Computed values

PBEsol predicts that Ca4BiTe2I (I4/mmm) has a bulk modulus K of 35 GPa.
PET-OMat-S (machine-learned potential) predicts that ordered GeS0.25Se0.25Te0.5 (#160) has a bulk modulus K of 33 GPa.
PBEsol predicts that Zr2AuAg (#123) has a bulk modulus K of 126 GPa.
PBEsol gives Nb5Pb3 (#65) a bulk modulus K of 142 GPa.
PBEsol predicts that Ti2Bi5S12 (#12) has a bulk modulus K of 54 GPa.
PBEsol gives Mg2Pd3Zn (P4/mmm) a bulk modulus K of 120 GPa.
PET-OMat-S (machine-learned potential) predicts that half-Heusler TaIrGe has a bulk modulus K of 203 GPa.
HSE06 predicts that CaTiPt2Al (I-4m2) has a bulk modulus K of 115 GPa.